Simulation summary

We ran DFT (PBE) on the (11-20) surface of AlCu [R-3m] (9.6 Å film) and found that its density of states N(E) averaged over approximately E$_F$ ± 0.2 eV is 0.388 states/eV per atom.